Cl-terminated Si(100)-(2×1), one Cl per dimer atom, etch step (*Si)2(*SiCl)SiCl + Cl(g) → (*Si)2SiCl2 + *SiCl• (Cl• breaking the Si-Si dimer bond), 1.18 nm² supercell by HSE06-D3(BJ)//r2SCAN+rVV10 (remark: not checked against measurements; without the halogen atom's spin-orbit coupling) -> adsorption energy of the unreacted molecule (negative = exothermic) -0.23 eV, reaction energy from the separated reactants to the product -1.60 eV